We ran Boltzmann equation in the hybrid HSE06 on K3AuTe (Cmcm) and found that its mean width of the phonons, as a share of their frequency, at 300 K by the Boltzmann equation in HSE06 is 7.78 %.

We ran Boltzmann equation in the hybrid HSE06 on K2Hg3F8 (C2/m) and found that its mean width of the phonons, as a share of their frequency, at 300 K by the Boltzmann equation in HSE06 is 18.72 %.

When V4O7 (P-1) (temperature: 300) is calculated with Boltzmann equation in the hybrid HSE06, the mean width of the phonons, as a share of their frequency, at 300 K by the Boltzmann equation in HSE06 is 1.32 % and the share of the lattice thermal conductivity that is tunnelling between modes at 300 K by the Boltzmann equation in HSE06 is 5.63 %.

We ran Boltzmann equation in the hybrid HSE06 on TlCoF5 (C2/c) (temperature: 300) and found that its mean width of the phonons, as a share of their frequency, at 300 K by the Boltzmann equation in HSE06 is 9.48 %.

When Y2SnSe (R-3m) (temperature: 300) is calculated with Boltzmann equation in the hybrid HSE06, the mean width of the phonons, as a share of their frequency, at 300 K by the Boltzmann equation in HSE06 is 0.93 % and the share of the lattice thermal conductivity that is tunnelling between modes at 300 K by the Boltzmann equation in HSE06 is 2.16 %.

When NiAu2GeO4 (P2/m) (temperature: 300) is calculated with Boltzmann equation in the hybrid HSE06, the mean width of the phonons, as a share of their frequency, at 300 K by the Boltzmann equation in HSE06 is 1.17 % and the share of the lattice thermal conductivity that is tunnelling between modes at 300 K by the Boltzmann equation in HSE06 is 0.85 %.

When ScInF6 (R-3) (temperature: 300) is calculated with Boltzmann equation in the hybrid HSE06 (remark: relaxed again into space group Fm-3m, with a volume 12% larger than its try's), the mean width of the phonons, as a share of their frequency, at 300 K by the Boltzmann equation in HSE06 is 13.63 %.

We ran Boltzmann equation in the hybrid HSE06 on AgIn3Sb2Te2 (P-4m2) (temperature: 300) and found that its mean width of the phonons, as a share of their frequency, at 300 K by the Boltzmann equation in HSE06 is 2.45 % and its share of the lattice thermal conductivity that is tunnelling between modes at 300 K by the Boltzmann equation in HSE06 is 2.05 %.